Calculated properties

Br1 Cs2 F6 Fe1 (space group I4/mmm), ferromagnetically ordered by rSCAN -> calculated band-gap energy 1.10 eV
Cd2AlO4 (space group I4/mmm) by PBEsol -> ΔE_f -1.51 eV/atom
PdNi5B2 (space group Immm) by r2SCAN -> calculated band-gap energy 0.00 eV
Ge3 Pb1 Si2 (space group C222) by PET-MAD-S 1.6 (machine-learned potential) -> isotropic shear modulus μ (Hill approximation) 34.99 GPa, polycrystalline Young's modulus (Hill) 88.71 GPa, maximum zone-centre phonon frequency ω_max of the modelled cell 380.2 cm⁻¹, configurational energy (C2221 ordering taken as zero) 15.93 meV atom⁻¹, ν_H 0.268, polycrystalline longitudinal sound velocity 4.499 km s⁻¹